BEEF-vdW run on LaSbAs2O8 (I-4) (remark: doubtful: the cell and its end members may not have kept one structure) finished: energy of mixing from LaAsO4 and SbAsO4 in the I41/a structure = 8.763 meV/atom